When InGaAl4P2As4 [Cm, monoclinic] ((100) plane strained biaxially by +3%, remaining dimensions unchanged) is calculated with PET-MAD-S 1.6+D3(BJ) (machine-learned potential), the elastic strain energy is 20.98 meV per atom and the mean in-plane stress σ_∥ (positive = tensile) is 4.689 GPa.